At the r2SCAN level, LiBa3Zr5Ta3O21 (Cmc21, orthorhombic) shows a formation enthalpy of -3.42 eV atom⁻¹.
According to HSE06+D3, IrTe6Br3 (R-3c, rhombohedral) has a formation enthalpy of -0.31 eV atom⁻¹.
At the r2SCAN level, PrAgZn (Imm2, orthorhombic) shows a formation enthalpy of -0.34 eV atom⁻¹.
According to r2SCAN+rVV10, Ga4SiSb2Se (I-42m, tetragonal) has a formation enthalpy of -0.22 eV atom⁻¹.
According to r2SCAN+rVV10, Sr10Bi4O3 (I4/mmm) has a formation enthalpy of -1.71 eV atom⁻¹.
At the HSE06 level, Sr2BN2Br (R-3m, rhombohedral) shows a formation enthalpy of -1.48 eV atom⁻¹.
At the r2SCAN level, PbCd2O4 (Pbam, orthorhombic) shows a formation enthalpy of -1.18 eV atom⁻¹.
According to r2SCAN, langasite-type La3Ga5SnO14 has a formation enthalpy of -2.65 eV atom⁻¹.